Calculated properties

* silver copper oxide (Ag2CuO4) (I4_1/a): r2SCAN+U+rVV10 shear modulus 42 GPa, Young's modulus 114 GPa
* sodium lithium antimonide (Na2LiSb) (F-43m), H_i: r2SCAN+rVV10, against HSE06's band edges defect's donor level, below the conduction-band bottom 0.63 eV, defect's deepest level, from the nearer band edge 0.63 eV, formation energy of interstitial H⁺ at the valence-band top 0.97 eV
* Ag2Al2AuGa4Li3O12 (C2/m), (102) face: r2SCAN surface energy 1.29 J/m2
* cesium hafnium telluride (CsHf6Te2) (Cmce): r2SCAN+rVV10 (remark: the magnetic order is undecided) largest atomic moment 0.06 μB, magnetisation 0.02 T, size of the spin polarisation at Fermi level 11 %, lead of parallel spins over the best other order 0.4 meV per magnetic atom
* strontium titanium tin oxide (Sr15Ti16SnO48) (Fmm2), spin polarization neglected: HSE06 calculated band gap 2.63 eV
* magnesium mercury zinc selenide (Mg34HgZnSe36) (P-3m1): r2SCAN+rVV10 magnetic moment 0.00 μB/atom
* intermetallic BaTa5Ru4 (P4/nmm): r2SCAN density 11.14 g/cm³, energy above competing phases 133 meV/atom, cohesive energy 6.93 eV/atom, states at Fermi level 0.46 per eV per atom
* CsNbF6 (R-3): r2SCAN density 3.89 g/cm³, energy above competing phases -39 meV/atom, cohesive energy 4.98 eV/atom